Calculated properties

When an atomically thin sheet of Ta5Te2 is calculated with r2SCAN+SOC, the E_vac − EF is 3.78 eV.
When the (1 0 0) surface plane of SmAu2Si2 (I4/mmm) (4.3 Å thick film) is calculated with PBEsol+U+SOC, the E_vac − EF is 4.18 eV.
We ran HSE06 on the (010) surface of V4Ni2P3 (Amm2) (20.9 Å film) and found that its E_vac − EF is 4.10 eV.
When the (10-10) surface plane of AgAl5 (P-3m1) (12.4 Å thick film) is calculated with mBEEF, the E_vac − EF is 4.42 eV.
We ran r²SCAN on the (1 1 0) surface plane of WSTe (F-43m) (9.0 Å thick film) and found that its E_vac − EF is 4.93 eV.
We ran PBEsol on the (0 1 0) surface plane of Ta2W4Mo (Cm) (11.2 Å thick film) and found that its E_vac − EF is 4.76 eV.
We ran r²SCAN on the (1 0 1) surface plane of Ti4CoSn (P4/mcc) (8.0 Å thick film) and found that its E_vac − EF is 3.90 eV.
When the (10-10) surface plane of Y2ZrRh3 (P-3m1) (16.3 Å thick film) is calculated with r²SCAN, the E_vac − EF is 2.91 eV.
We ran r2SCAN+D3(BJ) on an atomically thin sheet of TaPt2S2Se4 (Cm) (1 layer thick) (remark: doubtful) and found that its E_vac − EF is 4.81 eV.
We ran r²SCAN on the (10-10) surface plane of ScCuGe (P-62m) (22.3 Å thick film) and found that its E_vac − EF is 3.08 eV.
When the (1 0 0) surface plane of YPd2Si (Pnma) (3.6 Å thick film) is calculated with r2SCAN+SOC, the E_vac − EF is 3.95 eV.
We ran PBEsol on the (1 1 0) surface plane of Mg2La3Ag (P4/mmm) (11.0 Å thick film) and found that its E_vac − EF is 3.07 eV.
When the (100) surface of SrPdAl3 (I4mm) (6.5 Å film) is calculated with mBEEF, the E_vac − EF is 3.55 eV.
We ran BLYP on the (1 1 0) surface plane of IrNiSi (F-43m) (15.4 Å thick film) and found that its E_vac − EF is 4.71 eV.
We ran r²SCAN on the (10-10) surface plane of Y3IrNi2Al3 (P-62m) (18.1 Å thick film) and found that its E_vac − EF is 3.04 eV.
We ran HSE06 on the (100) surface of NiNbO4 (C2/m) (11.4 Å film) and found that its E_vac − EF is 7.01 eV.
When the (0 0 1) surface plane of Y2Au (Pnma) (13.3 Å thick film) is calculated with HISS, the E_vac − EF is 2.74 eV.
When an atomically thin sheet of YInSe3 (R3m) (number of layers: 3) is calculated with r2SCAN+D3(BJ) (remark: doubtful), the E_vac − EF is 3.71 eV.
We ran MS-PBEl on the (1 0 0) surface plane of IrIn (C2/m) (12.0 Å thick film) (remark: doubtful: the cells may differ in a second way, such as a distortion that only some of them made, so their differences needn't come from the stated change) and found that its E_vac − EF is 4.01 eV.
When the (1 0 0) surface plane of FeTi2Si2 (P4/mbm) (12.0 Å thick film) is calculated with PBEsol, the E_vac − EF is 4.24 eV.
We ran LDA on the (1 1 0) surface plane of Sc3Zr (P4/mmm) (6.8 Å thick film) and found that its E_vac − EF is 2.60 eV.
We ran optB86b-vdW on the (010) surface of Mg2LaPt (Cmcm) (15.5 Å film) and found that its E_vac − EF is 2.88 eV.
We ran r²SCAN on the (010) surface of WTi2VC4 (C2/m) (7.5 Å film) and found that its E_vac − EF is 4.02 eV.
We ran PBEsol on the (100) surface of NbMo4 (I4/m) (3.5 Å film) and found that its E_vac − EF is 4.35 eV.